Hf2S2TeSe (Pm) | MACE-MPA-0 (machine-learned potential) (remark: doubtful: it includes the strain energy of another functional's geometry) | mixing energy relative to HfSSe and HfSTe in the P21/m structure -1.265 meV/atom